Within HISS, an O vacancy with 2 N in place of 2 O beside it near the interface of orthorhombic HfO2(100) on amorphous SiO2 (0.3 Å into the orthorhombic HfO2 from interface 1) (remark: one site in one model; a metastable level in HSE06; the defect moves or rebonds away from this site; includes a wider rearrangement of the stack; the same calculation in HSE06 missed its lab check) is found to have an ε(+2/+1) − E_VBM (orthorhombic HfO₂) of 2.29 eV, an ε(+1/0) − E_VBM (orthorhombic HfO₂) of 2.38 eV, an ε(0/-1) − E_VBM (orthorhombic HfO₂) of 6.67 eV and an ε(-1/-2) − E_VBM (orthorhombic HfO₂) of 5.51 eV.